Simulation summary

Within DFT (PBEsol), barium rhenium hydride (P6$_{3}$/mmc) is found to have a volume of 9.9 Å³ per atom.